Calculated properties

1. decomposition of adsorbed Ti(NH2)I2 to adsorbed TiI2 and adsorbed NH2 on N/Ti-terminated TiN(100): optB88-vdW//rev-vdW-DF2 (remark: this method puts whole depositions too far uphill) reaction energy at infinite separation of the adsorbed species 1.24 eV
2. the aqueous cleavage of the Si-Sn bond of SiF3-SnH3 (a cluster model of SiGeSn) by OH⁻, 3 further explicit waters, etchant at 1 mol/L, associative path: ωB97M-V/SMD//B3LYP-D4 (remark: this method missed its lab check; rough, as its top isn't a saddle) Gibbs free energy of activation ΔG‡ at 25 °C for the greatest climb from the reactants or any previously reached minimum 35.8 kJ/mol, log₁₀(k_TST/s⁻¹) per bond (25 °C, [etchant] = 1 M) 6.5
3. α-quartz silicon(IV) oxide in P3221, trigonal, interstitial Si, ground-state configuration in each charge state: DD-r²SCAN (remark: a doubtful state; depends on the cell's size; not checked against measurements) ΔV_rel (q = +1, E_F = E_V) 40.1 Å3, relaxation volume in charge state +1 with the Fermi level at the conduction band minimum 60.8 Å3
4. theta-aluminium oxide, pair made of a Mg atom occupying an Al lattice site and the H interstitial, ground-state configuration in each charge state: DD-r²SCAN (remark: not checked against measurements) trap level E_t − E_v (+/0) 1.31 eV, dε(+1/0)/dP, referenced to the VBM -9 meV/GPa, d[E_C − ε(+1/0)]/dP 55 meV/GPa
5. Ga2O3 with an amorphous structure, O atom (bonded to 3 Ga; 2.86 Å from the defect) at interstitial H (charge -1; as H on metal; nearest metals Ga at 1.5 Å, Ga at 2.9 Å, Ga at 2.9 Å, Ga at 3.0 Å and Ga at 3.3 Å): HSE06 on r²SCAN geometries (remark: such values missed their lab check; a learned potential made the glass; usually not the lowest form at this charge) NQCC C_Q for ¹⁷O 5.06 MHz
6. rutile-phase TiO2 with 3 substitutional Te on the Ti sublattice per 8-formula-unit supercell, single SQS, zero stress, space group C2, ideal rutile axes with a ≤ b: LDA (remark: not checked against measurements) unit cell parameter a 4.760 angstrom, length of lattice vector b 4.760 angstrom, cell parameter along the c axis 3.083 angstrom, V per formula unit 34.89 Å3, largest departure of a unit-cell angle from 90° 2.5 degrees
7. the gas-phase dissociative ionization e⁻ + C6H5Cl → C6H4Cl (SMILES Clc1[c]cccc1) + H⁺ + 2 e⁻, parent molecule: chlorobenzene: PBE0-D3(BJ)//ωB97X-D3(BJ) thermochemical onset at 0 K 18.37 eV
8. periodic (001) heterostructure of rutile-structured TiO2 and HfO2, 7 and 1 cation planes in turn, stress-free, space group Pmna: r²SCAN+rVV10 (remark: not checked against measurements) mean Ti–X distance (X = bonded atom) 1.953 angstrom, shortest bond distance involving titanium 1.880 angstrom, CN_eff(Ti) 5.9, maximum Ti displacement from the ideal position 0.14 angstrom, mean Hf–X distance (X = bonded atom) 2.062 angstrom, shortest bond distance involving hafnium 2.054 angstrom
9. NH3 adsorbed on the clean p(2×2) Si0.5Ge0.5(100) surface with buckled dimers, molecular adsorbate, areal density 0.82 nm⁻²: r²SCAN+rVV10 (remark: one random arrangement of the alloy) distortion energy of the surface on adsorption 0.21 eV, molecular deformation energy on adsorption 0.01 eV, interaction energy of the strained adsorbate and surface in the distortion/interaction analysis -1.80 eV, non-local van der Waals contribution to the adsorption energy -0.12 eV, change in zero-point vibrational energy on adsorption 0.13 eV, harmonic wavenumber of the highest-frequency adsorbate mode 3507 cm^-1
10. InGaZnO4 with an amorphous structure, O atom (bonded to 3 In and 1 Ga at 1.90 to 2.28 Å), defect-free, melt-quenched sample 2: r²SCAN with semicore states (remark: such values missed their lab check; a learned potential made the glass) NQCC C_Q for ¹⁷O 3.11 MHz
11. amorphous Si3N4 with 4.3 F and 4.3 NH per nm², etch step (*N)SiF3 + FNO(g) → *N(NO) + SiF4(g) (FNO breaking the last Si-N back bond; once the site has reacted with 2 HF), at the Si that starts bonded to F at 1.57, F at 1.58, F at 1.58 and N at 1.67 Å, whose 1.67 Å bond breaks, 1.16 nm² cell: r²SCAN+rVV10 (remark: one patch of a glass that a learned potential made; one site of one small amorphous model; the surface is metastable, as it has a lower form) zero-point energy correction to the barrier relative to the adsorbed reactant 0.01 eV, ZPE correction to the transition-state energy relative to the separated reactants 0.04 eV, change in zero-point energy upon adsorption, before reaction 0.03 eV
12. hydroxylated wurtzite ZnO(0001), with 5.6 bridging OH per nm², O atom (in C5H7O2; bonded to C, and to Zn of the surface; one of 2 alike) of reacted acetylacetone (enol) (split into C5H7O2 (on Zn) and H (on O)), coverage 0.92 per nm²: r²SCAN ΔSCF on r²SCAN+rVV10 geometries (remark: the slab has an unscreened polarization field; the slab's own field lowers the top's lines by roughly 0.2 eV against the substrate's; other products may be lower) O 1s core-level binding energy (CLBE, from the surface's pre-adsorption vacuum level, aligned to one measured peak) 534.96 eV, O 1s BE shift from the substrate signal 1.69 eV, O 1s BE shift from the substrate line (initial-state part only) 0.82 eV